First-principles data

According to transition-state theory on ωB97M-V//PBE0-D3(BJ), the gas-phase reaction Al(OtBu)3 → Al(OH)(OtBu)2 + Me2C=CH2 (remark: not checked against measurements) has a log10 of the high-pressure-limit unimolecular rate constant k∞ in s⁻¹ at 200 °C of -13.6, a log10 of the high-pressure-limit unimolecular rate constant k∞ in s⁻¹ at 300 °C of -8.7 and a log10 of the high-pressure-limit unimolecular rate constant k∞ in s⁻¹ at 400 °C of -5.3.